DFT results

1. Ca₂Zn₃La (P4/mmm, no. 123): DFT (LDA) N(E) within ~0.2 eV of EF 0.763 states/eV per atom